compound, system, theory, remark, result
Y-substituted wurtzite GaN (4.17% cation-site substitution), "stress-free, one quasi-random Ga46Y2N48 cell, single domain", HSE, not checked against measurements, elastic constant C11 346 GPa; elastic constant C12 132 GPa; elastic constant C13 103 GPa; elastic constant C33 366 GPa; elastic constant C44 94 GPa
wurtzite AlN co-doped with Mg (25% of cation sites) and Ge (25% of cation sites), "stress-free, one quasi-random Al24Mg12Ge12N48 cell, single domain", r2SCAN+rVV10, not checked against measurements, elastic constant C11 336 GPa; elastic constant C12 124 GPa; elastic constant C13 98 GPa; elastic constant C33 327 GPa; elastic constant C44 100 GPa
Lu-substituted wurtzite Ga0.75Sc0.25N (8.33% cation-site substitution), "stress-free, one quasi-random Ga32Sc12Lu4N48 cell, single domain", r2SCAN+rVV10, not checked against measurements, elastic constant C11 278 GPa; elastic constant C12 143 GPa; elastic constant C13 123 GPa; elastic constant C33 227 GPa; elastic constant C44 77 GPa
"Y-doped polar orthorhombic (Pca2_1) Hf0.5Zr0.5O2 with Y on 6.25% of cation sites, compensating vacancies on 1.56% and uncompensated vacancies on 3.12% of the O sites", "stress-free, one quasi-random Hf15Zr15Y2O61 cell, single domain, axis 1 the long one and 3 along the polarization as counted from fluorite", r2SCAN+rVV10, not checked against measurements, elastic constant C11 356 GPa; elastic constant C22 371 GPa; elastic constant C33 357 GPa; elastic constant C23 123 GPa; elastic constant C13 114 GPa; elastic constant C12 146 GPa
wurtzite Ga0.75Sc0.25N with Y on 12.5% of the cation sites, "stress-free, one quasi-random Ga30Sc12Y6N48 cell, single domain", GGA-PBEsol, not checked against measurements, elastic constant C11 246 GPa; elastic constant C12 137 GPa; elastic constant C13 117 GPa; elastic constant C33 186 GPa; elastic constant C44 71 GPa
Lu-substituted polar orthorhombic Hf0.5Zr0.5O2 with Lu on 6.25% of cation sites and 1.56% of the O sites vacant to compensate it, "(001) film at -2% biaxial strain, one quasi-random Hf15Zr15Lu2O63 cell, single domain, axis 1 the long one and 3 along the polarization as counted from fluorite", GGA-PBEsol, not checked against measurements, elastic constant C11 423 GPa; elastic constant C22 383 GPa; elastic constant C33 404 GPa; elastic constant C23 147 GPa; elastic constant C13 141 GPa; elastic constant C12 195 GPa
Lu-substituted wurtzite AlN (33.3% cation-site substitution), "(0001) film at +1% biaxial strain, one quasi-random Al32Lu16N48 cell, single domain", r2SCAN+rVV10, not checked against measurements, elastic constant C11 276 GPa; elastic constant C12 133 GPa; elastic constant C13 125 GPa; elastic constant C33 212 GPa; elastic constant C44 96 GPa
Sc-substituted polar orthorhombic ZrO2 with Sc on 6.25% of cation sites and 1.56% of the O sites vacant to compensate it, "(111) film at -3% biaxial strain, one quasi-random Zr30Sc2O63 cell, single domain, axis 1 the long one and 3 along the polarization as counted from fluorite", GGA-PBEsol, not checked against measurements, elastic constant C11 403 GPa; elastic constant C22 382 GPa; elastic constant C33 367 GPa; elastic constant C23 135 GPa; elastic constant C13 146 GPa; elastic constant C12 186 GPa